DFT results

compound	symmetry	system	method	remark	A$_{iso}$(²⁹Si) [MHz]	axial component b of the ²⁹Si hyperfine tensor (A∥ = a + 2b) [MHz]
diamond cubic Si	Fd-3m	fluorine–vacancy complex (F$_{i}$–Va$_{Si}$), charge 0, spin 1/2, about Cs symmetry, nucleus: Si with 3 Si at 2.35 to 2.48 Å, 3.84 Å from the atom with the most spin, mean of 2 alike	HSE06 hybrid DFT	the isotropic part lacks core polarization	-30.2	-1.47
β-N$_{4}$Si$_{3}$	-	yttrium replacing silicon (YSi), charge +1, spin 1, about Cs symmetry, nucleus: Si with 4 N at 1.69 to 1.78 Å, 1.78 Å from the atom with the most spin	PBEsol on HSE06 geometries	the isotropic part lacks core polarization	13.4	-0.99
4H-CSi	-	iron replacing silicon (FeSi), 4H polytype, charge -1, spin 5/2, on the hexagonal site of Si, about C3v symmetry, nucleus: Si with 4 C at 1.85 to 1.90 Å, 3.08 Å from the atom with the most spin, mean of 3 alike	HSE06 hybrid DFT	the isotropic part lacks core polarization	-2.89	-0.63